Task: estimate the DFT-PBEsol result for Mg2Cu3Ge [P6_3/mmc, No. 194].
Answer: electronic DOS in a window of about ±0.4 eV centered on the Fermi energy 0.230 states/eV per atom

Task: estimate the MS0 result for In4Sn4BiSb3 [Cm].
Answer: electronic DOS in a window of about ±0.4 eV centered on the Fermi energy 0.422 states/eV per atom

Q: What does TASK give for Ba6Cu5O15 [R32, No. 155]?
A: The electronic DOS in a window of about ±0.4 eV centered on the Fermi energy is 0.468 states/eV per atom, the spin polarisation near the Fermi level is 60.07 % and the maximum local spin moment is 0.775 μ_B.

Task: estimate the rVV10 result for Mo2NbSnS8 [Amm2, No. 38] (-1.6% uniaxial strain along [001]).
Answer: electronic DOS in a window of about ±0.4 eV centered on the Fermi energy 0.453 states/eV per atom, strain-induced change in total energy 1.458 meV/atom and axial stress under uniaxial loading (tensile positive) -1.437 GPa

Task: estimate the HSEsol result for BaPb6 [Cmcm].
Answer: electronic DOS in a window of about ±0.4 eV centered on the Fermi energy 0.397 states/eV per atom

Task: estimate the DFT-r2SCAN result for Pt5Ga3 [Pbam, No. 55] (-3% uniaxial strain along [001]).
Answer: electronic DOS in a window of about ±0.4 eV centered on the Fermi energy 0.264 states/eV per atom, strain-induced change in total energy 5.363 meV/atom and axial stress under uniaxial loading (tensile positive) -3.555 GPa

Q: What does HSE06+D3(BJ) give for silver(II) hexafluoroantimonate (AgSb2F12) [P-1, No. 2] (-0.8% biaxial strain in the (001) plane) (remark: doubtful: the average over energy may be far from the value at the Fermi level itself, and can even change the other way)?
A: The electronic DOS in a window of about ±0.4 eV centered on the Fermi energy is 0.172 states/eV per atom.

Q: What does HSE12s give for Cr4BC [P4/mbm, No. 127]?
A: The electronic DOS in a window of about ±0.4 eV centered on the Fermi energy is 0.489 states/eV per atom.

Q: What does DFT (LDA) give for copper cadmium tin selenide (Cu2CdSnSe4) [Ama2, No. 40]?
A: The electronic DOS in a window of about ±0.4 eV centered on the Fermi energy is 0.360 states/eV per atom.

Task: estimate the optB86b-vdW result for Ta8N [P4_2/mnm, No. 136].
Answer: electronic DOS in a window of about ±0.4 eV centered on the Fermi energy 0.797 states/eV per atom

Task: estimate the DFT-r2SCAN result for Al2B5N4As3 [Imm2, No. 44] (on the lattice of Al2B5N4P3).
Answer: electronic DOS in a window of about ±0.4 eV centered on the Fermi energy 0.170 states/eV per atom

Q: What does WC give for MnGaSn [I4/mmm, No. 139] (spins ferromagnetic)?
A: The electronic DOS in a window of about ±0.4 eV centered on the Fermi energy is 0.609 states/eV per atom, the spin polarisation near the Fermi level is -7.60 % and the maximum local spin moment is 2.248 μ_B.